Compound  Symmetry  System  Theory  Remark  Result
gaseous SeCl(SMe)  -  name: chloro(methanethiolato)selenium  ωB97X-D3(BJ)  -  stockholder (Hirshfeld) charge on Se 0.10 e; stockholder (Hirshfeld) charge on Cl -0.13 e; Hirshfeld charge on the methanethiolato ligand 0.03 e
Co(0001) (clean surface)  -  surface Co atom (bonded to 9 Co, and to F of the adsorbate; level with the adsorbate-free surface's top heavy atom; one of 6 alike) beside reacted NF3 (split into N (on Co) and 3 × F (on Co)), surface coverage 1.19 nm⁻²  RPBE ΔSCF on r2SCAN+rVV10 geometries  its lab check passed, but had no case like this; other products may be lower; about the mean of a spin-split line  ΔBE(Co 2p3/2) vs. the substrate peak -0.16 eV
w-AlN:(Si,C) with Si substituting 4.17% of cations and C substituting 4.17% of anions  -  relaxed lattice parameters and positions (zero stress), one Al46Si2C2N46 SQS, no configurational averaging  HSE06  this method missed its lab check  calculated band gap (counting any defect levels) 5.08 eV
amorphous phase of In-Ga-Zn-O with 10:1:1 cation stoichiometry  -  In atom (bonded to 5 O; 2.34 Å from the defect) at an O vacancy (charge +2; the missing O was bonded to 3 In; nearest metals In at 2.3 Å, In at 2.3 Å, In at 2.5 Å, In at 3.1 Å and In at 3.2 Å)  HSE06 on r2SCAN geometries  such values missed their lab check, which had only other elements; a learned potential made the glass  C_Q(¹¹⁵In) 134 MHz
low-density a-InGaZnO4 (ρ = 5.24 g/cm³)  -  H atom (of a hydroxyl; nearest O at 0.984 and 1.83 Å; its O has In at 2.14 Å (which has 5 O), In at 2.16 Å (5 O), Zn at 2.26 Å (5 O)) at interstitial H (charge +1; as a hydroxyl; nearest metals In at 2.6 Å, Zn at 2.6 Å, Ga at 2.7 Å, In at 2.8 Å and Zn at 2.8 Å)  HSE06 on r2SCAN geometries  such values missed their lab check, which had only other elements; a learned potential made the glass  ²H QCC (C_Q) 0.240 MHz; asymmetry parameter η of the electric field gradient tensor 0.03
antipolar Pbca ZrO2 (201) slab in vacuum (5 cation layers)  -  indexing cell: 10.1 × 5.3 × 5.1 Å, adsorbates: none  r2SCAN on r2SCAN+rVV10 geometries  not checked against measurements  bulk energy difference ΔE, parent phase minus monoclinic (P21/c) phase 39.8 meV per cation
fragmentation of surface-bound CH2OH into surface-bound CH2 and OH on the (001) face of beta-Mo2N terminated by molybdenum and nitrogen  -  -  harmonic transition-state theory on optB88-vdW//rev-vdW-DF2  the same calculation in rev-vdW-DF2 missed its lab check on barriers; the program warned about an electronic state  200 °C forward rate constant, log10(k/s⁻¹) 9.0; 300 °C forward rate constant, log10(k/s⁻¹) 9.7; 400 °C forward rate constant, log10(k/s⁻¹) 10.2
monoclinic Ga2O3  -  nitrogen at an interstitial site, charge 0, spin 1/2, about C1 symmetry, nucleus: N with 1 O at 1.32 Å and 2 Ga at 1.89 to 1.94 Å, part of the defect and with the most spin  DD-PBE0 on HSE06 geometries  -  isotropic ¹⁴N hfcc 30.9 MHz; dipolar hyperfine coupling T of ¹⁴N (A∥ = A_iso + 2T) 35.8 MHz; ¹⁴N quadrupole coupling constant e²qQ/h -4.24 MHz; spin density integrated over the atom's Voronoi cell 0.673 electrons
CH3NH2(ads) → CH3(ads) + NH2(ads) on mixed-terminated (Co/Si) CoSi2(110)  -  -  harmonic transition-state theory on r2SCAN+rVV10//rev-vdW-DF2  the same calculation in rev-vdW-DF2 missed its lab check on barriers  200 °C forward rate constant, log10(k/s⁻¹) -6.5; 300 °C forward rate constant, log10(k/s⁻¹) -3.1; 400 °C forward rate constant, log10(k/s⁻¹) -0.7; log₁₀(k_−1/s⁻¹), reverse step, per site with θ = 1 for each reacting adsorbate, T = 300 °C -11.4; reactive sticking coefficient at 300 °C (log10) -8.9
RuCl(CO)3_ads + AlH3Cl_ads → RuHCl(CO)3_ads + AlH2Cl_ads over Ru(0001)  -  -  rev-vdW-DF2  this method missed its lab check; only an estimate, as no saddle converged  Ea relative to separately adsorbed reactants 1.14 eV
CdS  P63mc, No. 186  growth-type intrinsic stacking fault (I1) on (0001), 3% tensile strain normal to the plane, including the work done against the constant normal stress  PBEsol on r2SCAN geometries  not checked against measurements  fault energy per unit area 2.7 mJ/m²
gas-phase dissociative ionization e⁻ + HfMeF3 → HfMeF2⁺ + F + 2 e⁻  -  -  B2GP-PLYP-D3(BJ)//ωB97X-D3(BJ)  not checked against measurements  minimum energy thermochemically required for the reaction at 0 K 14.42 eV
(100) face of silicon, 2×1 reconstructed and covered with one hydrogen per dimer atom, after 3.4 hydrogen atoms per square nanometer are swapped for chlorine  -  recoil ejection of Cl from the surface, outward normal impulse on an outermost chlorine atom bound to 1 surface silicon atom, 1.18 nm² simulation cell at 0 K  r²SCAN  -  d(Cl–Si) for the bond to the surface before the kick 2.07 Å; Bader partial charge on the recoil chlorine atom before it is kicked -0.75 e
ethylenediamine-promoted Si–O bond hydrolysis of the SiO2 cluster model Si(OSiH3)(OH)2-OSiH3 in water  -  associative attack at 1 molar etchant, with 3 more water molecules included explicitly  ωB97M-V/C-PCM//B3LYP-D4  this method missed its lab check; the change with temperature is unreliable  per-bond log10 TST rate (rate in s⁻¹) for 1 M etchant at T = 80 °C 3.0
(101)-oriented α-cristobalite SiO2 with a single-silanol surface concentration of 4.9 × 10¹⁴ cm⁻²  -  surface O atom (bonded to Si, and to Ga of the adsorbate; accepting an H bond from O; 0.3 Å below the adsorbate-free surface's top heavy atom) beside the adsorbed product of the step O-GaMe2* + O3 → O-GaMe(CH2-OOOH)* (earlier: GaMe3 binds at O-H and loses Me as CH4), surface coverage 0.61 nm⁻²  r2SCAN ΔSCF on r2SCAN+rVV10 geometries  its lab check passed, but had no case like this; the product may have lower forms  O 1s BE (vs. E_vac of the adsorbate-free surface, one-point calibration to experiment) 536.86 eV; ΔBE(O 1s) vs. the substrate peak -1.11 eV; initial-state contribution to the O 1s core-level shift relative to the substrate peak -0.62 eV; final-state contribution to the O 1s core-level shift relative to the substrate peak -0.49 eV
a-InGaZnO (In:Ga:Zn = 2:1:2) with one O atom replaced by F  -  O site originally coordinated by Ga (1.90 Å) and two In (2.04 and 2.11 Å)  HSE06 (relaxed in HSE06)  a learned potential made the glass; not checked against measurements; one site in one model  charge-state transition level (1−/1+) under the CBM -0.73 eV